Simulation summary

Within PBE, HfZr2CN2 [C2] (+1.2% uniaxial strain along [010]) is found to have a volume of 12.4 Å3/atom. Within PBEsol, TiSiO4 [P-3m1] is found to have a volume of 20.3 Å3/atom. Within PBE+D3(BJ), NbSn2S3Se3 [P3m1] (-4.5% biaxial strain in the (0001) plane) is found to have a volume of 21.0 Å3/atom. tetragonal Cs₂Sn₂Cl₃Br₃ [P-4m2] was studied in PW91, where its volume equals 39.0 Å3/atom.